When substitutional As in trigonal Se (P3_121) (1 of 27 replaced) is calculated with PBE+D3(BJ) (remark: doubtful: it includes the strain energy of another functional's geometry), the substitution energy is -0.1 eV.

When In substituting for Mg in MgCdTe2 (R3m) (under -2% of biaxial strain in the (0001) plane ({111} on the underlying cubic axes), 1 in 7) is calculated with DFT-PBEsol (remark: doubtful), the substitution energy is 1.9 eV.

We ran DFT-PBE on As replacing O (site 3 of 3) in O5 Ta2 (Cmmm) (1 of 20 replaced) and found that its substitution energy is 6.6 eV.

We ran r²SCAN+rVV10 on P substituting for Si (next to 4 Si) in SiSn (P3m1) (1 in 12) (remark: doubtful: it includes the strain energy of another functional's geometry) and found that its substitution energy is 0.3 eV.

We ran PET-MAD-S 1.6+D3(BJ) (machine-learned potential) on Ti replacing Sc (site 3 of 3) in In1 O8 Sc3 Zn2 (Cm) (1 of 6 replaced) and found that its substitution energy is 0.9 eV.

We ran SevenNet-l3i5 (machine-learned potential) on P replacing Si (site 1 of 5) in Ge3 Si5 (P3m1) (-3% biaxial strain in the (0001) plane, 1/20 doping) and found that its substitution energy is 0.2 eV.

We ran MACE-MPA-0 (machine-learned potential) on O substituting for N (next to 1 Hf and 5 Ti) in HfTi3N2 (Amm2) (1 in 8) and found that its substitution energy is -1.7 eV.

We ran revPBE+D3(BJ) on Ga replacing Cd in Al5 Cd2 (I4/mmm) (1 of 10 replaced) (remark: doubtful: it includes the strain energy of another functional's geometry) and found that its substitution energy is -0.3 eV.